Calculated properties

Experiment gives Ge (Fd-3m) a defect level above the valence band of 0.25 eV (for Co, acceptor, first level) and a defect level below the conduction band of 0.31 eV (for Co, acceptor).
Q: What does DD-r²SCAN give for a substitutional cobalt atom in Ge (M_tot = 1 μ_B at q = 0, M_tot = 2 μ_B at q = -1) (remark: may be a broken-symmetry spin state; depends on the cell's size)?
A: The transition level above valence band (0/-1) is 0.18 eV and the transition level below conduction band (0/-1) is 0.52 eV.

Q: What does DFT-r2SCAN give for a substitutional bismuth atom neighboring a substitutional nitrogen atom in Si (charge 0, C3v symmetry, local vibrational mode: the only one, 2-fold degenerate)?
A: The isotope shift of the harmonic wavenumber (¹⁵N in place of ¹⁴N at the defect's N) is -17.4 cm-1.

Q: What does ωB97M-V/SMD//B3LYP-D4 give for the aqueous cleavage of the Si-O bond of Si(OSiH3)2(SiH3)-OSiH3 (a cluster model of silicon's native oxide) by acid hydrolysis with H3O⁺ (extra explicit waters: 3, etchant: 1 M, mechanism: direct (no adduct), path: alternative to the lowest found) (remark: this method missed its lab check; probably too high, as the hydronium must stay beside the bond)?
A: The Gibbs energy barrier at 25 °C (largest rise from the reactants or any minimum reached first) is 99.9 kJ/mol.

Q: What does transition-state theory on r²SCAN+rVV10 give for the reaction Ru(cymene)(chd) → Ru(chd)* + cymene* (Ru(cymene)(chd) = (1,3-cyclohexadiene)(p-cymene)ruthenium) on bare C54-TiSi2(001) (1.57 nm² cell, gas at 10 Pa) (remark: this method missed its lab check on sticking probabilities; a higher saddle may lie on the way; a lower path may exist; other bonds change too; the adsorbed molecule has a nearly broken bond; the saddle covers only part of the step; the saddle may be that of another motion; the slab has a lower form; with estimated vibrations)?
A: The log10 of the prefactor of the reaction from the adsorbed state in s⁻¹ (250 °C) is 13.1 and the log10 of the rate constant of the reaction from the adsorbed state in s⁻¹ (250 °C) is 4.7.

Task: estimate the PBEsol ΔSCF on r²SCAN+rVV10 geometries result for a Hf atom (in ClH2HfO2; bonded to 2 O and Cl, and to 2 O of the surface) of the adsorbed product of the step O-HfCl2(OH)* + H2O → O-HfCl(OH)2* + HCl (earlier: HfCl4 binds at O-H and loses Cl as HCl, then H2O replaces the grafted group's Cl with OH, releasing HCl) on (101) surface of α-cristobalite SiO₂ with a single-silanol density of 4.9 nm⁻² (coverage = 0.61/nm2) (remark: not checked against measurements; the product may have lower forms; less sure for a transition metal in a compound).
Answer: core-level Hf 4f7/2 binding-energy shift (relative to Hf bonded to 4 Cl in gaseous HfCl4) -1.14 eV

Q: What does r²SCAN+rVV10 give for Cr adatom on a free-standing 1T-HfSe₂ monolayer with a nearest-neighbour Se divacancy across the layer, one vacancy in the top and one in the bottom face (remark: this method missed its lab check; the empty opening is metastable)?
A: The binding energy (at its deepest site, against the free atom, positive if bound) is 2.71 eV, the energy relative to the free atom (at the transition state for passing through) is -1.58 eV, the energy relative to bulk Cr (at its deepest site) is 1.04 eV, the energy relative to bulk Cr (at the transition state for passing through) is 2.17 eV, the energy relative to an adatom on the pristine sheet (at its deepest site) is -0.53 eV and the energy relative to an adatom on the pristine sheet (at the transition state for passing through) is 0.60 eV.

Task: estimate the RPBE result for Mg_Co at the prismatic ⟨a⟩ edge dislocation in Co (P6₃/mmc, No. 194) (dislocation with 1/3⟨11-20⟩ Burgers vector on the (11̄00) slip plane, line sense along [0001], supercell length 8.2 Å per defect along the line).
Answer: distance from Mg to its nearest atom (in the bulk) 2.58 Å, Löwdin charge of Mg (in the bulk) 1.02 e and Hirshfeld moment of Mg (in the bulk) 0.08 μB

Q: What does BEEF-vdW on rev-vdW-DF2 geometries give for an ordered monolayer of the phosphonic acid C2H7O3P (R-PO(OH)2 → RPO3H* + H*, R = ethyl, H* on a surface anion) on bare monoclinic ZrO₂(1̄11) substrate (1-molecule cell, 2.25 molecules/nm²) (remark: not checked against measurements; protons moved, so the layer isn't quite the equation's product)?
A: The reaction energy per molecule (from the uncoated surface and the gas, negative if favourable) is -2.89 eV.

Task: estimate the r²SCAN with semicore states result for a Zn atom (bonded to 4 O at 1.94 to 2.05 Å) in amorphous In-Ga-Zn oxide (In:Ga:Zn = 2:1:1) (defect-free, quenched sample 6) (remark: such values missed their lab check; a learned potential made the glass; the sign means little, as η is near 1).
Answer: quadrupole coupling C_Q of ⁶⁷Zn -23.1 MHz

Task: estimate the DFT-HSE06 result for an antimony-for-nitrogen substitution in GaN (gallium nitride) (charge +1, spin 1/2, about C1 symmetry, nucleus: Ga with 4 N at 1.92 to 1.95 Å, 4.98 Å from the atom with the most spin) (remark: the isotropic part lacks core polarization).
Answer: principal ⁶⁹Ga hyperfine value (smallest in size) 12.6 MHz, principal ⁶⁹Ga hyperfine value (middle in size) 13.1 MHz and principal ⁶⁹Ga hyperfine value (largest in size) 23.3 MHz

Q: What does r²SCAN + Boltzmann transport with a constant mean free path give for alpha-La₃Al₁₁ (r2SCAN-relaxed structure, a < b < c) (remark: this method missed its lab check; the mean Hall coefficient's sign depends on the scattering that is assumed; the bands' parts of the mean Hall coefficient nearly cancel, so unequal scattering could change even its sign)?
A: The ordinary weak-field Hall coefficient at 295 K (negative if electron-like) (field along a) is -3.33 ×10⁻¹⁰ m³/C, the ordinary weak-field Hall coefficient at 295 K (negative if electron-like) (field along b) is -0.613 ×10⁻¹⁰ m³/C, the ordinary weak-field Hall coefficient at 295 K (negative if electron-like) (field along c) is -0.059 ×10⁻¹⁰ m³/C and the ordinary weak-field Hall coefficient at 295 K (negative if electron-like) (averaged over directions) is -1.33 ×10⁻¹⁰ m³/C.

Task: estimate the r²SCAN+rVV10//rev-vdW-DF2 result for the reaction AlCl* + H* → Al* + HCl* on Al-terminated γ-TiAl(110) (remark: this method puts whole depositions too far uphill; the slab's lower magnetic state isn't used).
Answer: reaction energy (each species adsorbed separately) 2.75 eV